{"compound": "bare Si(100) slab with p(2×2) dimer buckling", "system": "intact adsorbed H2S, coverage 0.85 per nm²", "method": "r²SCAN on r²SCAN+rVV10 geometries", "remark": "at best metastable, as a reacted form is lower", "change in vacuum level on adsorption (after minus before) [eV]": -0.47}
{"compound": "amorphous InGaZnO4 (cooled at 3 K/ps)", "system": "O atom (bonded to 1 In, 1 Ga and 2 Zn at 1.86 to 2.51 Å), defect-free, quenched sample 2", "method": "HSE06 on r²SCAN geometries", "remark": "such values missed their lab check; a learned potential made the glass", "oxygen-17 quadrupolar coupling C_Q [MHz]": -2.07}
{"compound": "gaseous W(C6H6)(CO)3", "system": "name: (benzene)tricarbonyltungsten", "method": "ωB97M-V without VV10//ωB97X-D3(BJ)", "net dipole moment [D]": 5.78}
{"compound": "gas-phase reaction HfCl2(OH)2 → HfCl(OH)2 + Cl", "method": "CCSD(T)//PBE0-D3(BJ)", "remark": "not checked against measurements", "DH_298 (bond dissociation enthalpy) [kJ/mol]": 509.3}
{"compound": "amorphous HfO₂ surface with an OH density of 6.7 nm⁻²", "system": "reaction [I]* + Hf(NMe2)4 → NMe2* + [I]Hf(NMe2)3 (Hf(NMe2)4 = tetrakis(dimethylamido)hafnium) at a full inhibitor layer of iodoethane (bound by EtI → C2H5* + I*; 1.7 per nm²), less one molecule per cell,, 1.19 nm² cell", "method": "r²SCAN+rVV10", "remark": "not checked against measurements; in the adsorbed product the ligand only bridges to the surface; one patch of a glass that a learned potential made; other bonds change too", "reaction energy from the separated reactants to the adsorbed products [eV]": -1.93}
{"compound": "atomic H on Cp-precovered Ru(101̄5) (2.4 Cp/nm²)", "system": "1.69 nm² cell", "method": "r²SCAN+rVV10//rev-vdW-DF2", "remark": "the same calculation in rev-vdW-DF2 missed its lab check on clean surfaces; the search may have missed a lower arrangement of the layer", "E_f [reference species: H₂(g)] [eV]": -0.70}
{"compound": "(101)-oriented α-cristobalite SiO₂ with 4.9 single surface silanol groups per square nanometer", "system": "etch step (*O)3SiF + HCl(g) + H2O(g) → (*O)2SiClF + *OH + H2O(g) (HCl breaking the Si-O back bond, with H2O as the proton's relay), 1.63 nm² cell", "method": "HSE06-D3(BJ)//r²SCAN+rVV10 with a ωB97M-V cluster correction", "remark": "r2SCAN+rVV10 missed its lab check on barriers; a lower adsorbed state, with the proton already passed, may exist", "activation barrier relative to the adsorbed reactants [eV]": 1.54}
{"compound": "cubic scandium(III) oxide", "space_group": "Ia3̄", "system": "interstitial hydrogen (Hᵢ), in its lowest form at each charge", "method": "DFT (r2SCAN)", "remark": "not checked against measurements", "ε(1-/1+) − E_v [eV]": 2.96, "linear pressure coefficient of ε(+1/-1) − E_VBM [meV/GPa]": 3, "pressure coefficient of E_C − ε(+1/-1) [meV/GPa]": 5}
{"compound": "reaction HCl* + O* → OH* + Cl* on Ni/Si-terminated NiSi(111) precovered with 10.4 O per nm²", "system": "1.16 nm² cell", "method": "rev-vdW-DF2", "remark": "this method missed its lab check on clean surfaces' barriers; the surface itself rearranges; the layer rearranges into a lower form than its reference; an adsorbed state may be short-lived; the layer has a lower arrangement that the search missed; the layer rearranges into a higher form than its reference, and a lower one may exist; the search may have missed a lower arrangement of the layer; may include a further rebuilding of the surface; the top lies below the separated reactants or products", "E_a,rev (from separately adsorbed products) [eV]": 0.56}
{"compound": "the gas-phase dissociative ionization e⁻ + IrO3 → IrO2⁺ + O + 2 e⁻", "method": "PBE0-D3(BJ)//ωB97X-D3(BJ)", "remark": "not checked against measurements; the double hybrid and the other functionals disagree", "0 K thermochemical threshold energy [eV]": 14.96}
{"compound": "amorphous Al₂O₃ surface with an OH density of 7.2 nm⁻²", "system": "tetrakis(dimethylamido)molybdenum adsorbed on a full inhibitor layer of bis(dimethylamino)dimethylsilane (bound by SiMe2(NMe2)2 + H* → SiC4H12N* + C2H7N; 1.8 per nm²), 1.11 nm² cell, gas at 10 Pa", "method": "transition-state theory on HSE06-D3(BJ)//r²SCAN+rVV10", "remark": "not checked against measurements; one patch of a glass that a learned potential made; the slab has a lower form; with estimated vibrations", "log₁₀ of the equilibrium fractional surface coverage of the undissociated molecule at 250 °C, reactions excluded": -9.1}
{"compound": "reaction TaCpN(CO)* → TaCpN* + CO* on N-terminated ε-TaN(10-11)", "method": "r²SCAN+rVV10//rev-vdW-DF2", "remark": "the same calculation in rev-vdW-DF2 missed its lab check", "E_a from the adsorbed reactant [eV]": 0.68}
{"compound": "rutile-type TiO₂ with 2 substitutional Al on the Ti sublattice and 1 vacancy on the O sublattice per 16-formula-unit cell", "system": "lowest arrangement found, (001) film at 0% biaxial strain, space group Fmm2", "method": "r²SCAN+rVV10", "remark": "not checked against measurements", "average distance from Al to its bonded neighbors [Å]": 1.901, "minimum Al bond distance d_min [Å]": 1.865, "Al-site ECoN": 5.9, "largest deviation of Al from its ideal lattice site [Å]": 0.07, "average distance from Ti to its bonded neighbors [Å]": 1.936, "minimum Ti bond distance d_min [Å]": 1.752}
{"compound": "adsorbate-free Mo (110) facet", "system": "C atom (bonded to H and 2 C, and to Mo of the surface) of intact adsorbed (benzene)(1,3-cyclohexadiene)ruthenium, coverage 0.89 per nm²", "method": "PBEsol ΔSCF on r²SCAN+rVV10 geometries", "remark": "its lab check passed, but had no case like this; partly dissociated, with a bond stretched by over 18%", "C 1s XPS peak position on a Fermi-referenced binding-energy scale calibrated with one measured line [eV]": 283.77}
{"compound": "the gas-phase reaction Zr(NMe2)3(Me-amd) → Zr(NMe2)2(Me-amd) + NMe2", "system": "Me-amd: N,N'-dimethylacetamidinato", "method": "a collision-limit estimate on PBE0-D3(BJ)", "remark": "not checked against measurements", "log10(k∞,max/s⁻¹) at 200 °C": -16.9, "log10(k∞,max/s⁻¹) at 300 °C": -10.4, "log10(k∞,max/s⁻¹) at 400 °C": -5.9}
{"compound": "clean TiN(100) slab", "system": "C atom (bonded to 3 H and C) of intact adsorbed MeCHO, coverage 0.86 per nm²", "method": "r²SCAN ΔSCF on r²SCAN+rVV10 geometries", "remark": "not checked against measurements; the hole is probably overscreened in this small cell", "core-level C 1s binding-energy shift (relative to C bonded to 3 H and C in gaseous MeCHO, after adding the adsorbate-free surface's work function) [eV]": -3.77, "final-state (screening) part of the C 1s shift (relative to C bonded to 3 H and C in gaseous MeCHO, after adding the adsorbate-free surface's work function) [eV]": -2.38}